First-principles data

[r2SCAN meta-GGA] Sc3FeAl3Si2 (P-62m): volume = 17 Å^3/atom
[HSE06 with 40% exact exchange] half-Heusler LuNiSb, share: 40: HSE06 bandgap (40% HF exchange) = 0.44 eV
[r2SCAN meta-GGA] CsRbIn2F6 (R3): ΔH_f = -2.7 eV per atom
[r2SCAN meta-GGA] LuOCl (Pmmn): ΔH_f = -3.3 eV per atom [measured: LuOCl (phase not stated): formation enthalpy = -990 kJ/mol (298 K)]
[r2SCAN meta-GGA] Mo9H11 (R-3m): G-modulus = 144 GPa, Young's modulus = 364 GPa
[r2SCAN with independent particles and HSE06's gap, at long wavelengths] Ti2SiO5 (I41/amd), gap: HSE06, wavelength: 589, thickness: 500: static refractive index in the independent-particle approximation = 2.21, long-wavelength birefringence in the independent-particle approximation = 0.299
[DFT (PBE)] ZrAu4 (I4/m): G-modulus = 34.7 GPa, Young's modulus = 96 GPa
[r2SCAN+rVV10] tetragonal MnCuAs (P4/nmm): crystallographic density D_x = 7.22 g cm⁻³, E_coh = 3.80 eV per atom, DOS at E_F = 0.15 per eV per atom
[r2SCAN+U] NaY2FeO4 (P-3m1): volume = 15 Å^3/atom
[HSE06 hybrid DFT] RbSrCuC4 (Pmm2): net magnetization = 0.0 μB per atom
[r2SCAN meta-GGA] GdIrSn (P-62m): site magnetic moment (max.) = 7.10 μ_B, μ_0M = 1.32 T, absolute DOS spin polarization at E_F = 0.0 %, energy by which FM order is favored over the best competing order = 4 meV per magnetic atom
[DFT (PBEsol)] Li2MgSiO4 (I-42m): ΔH_f = -2.6 eV per atom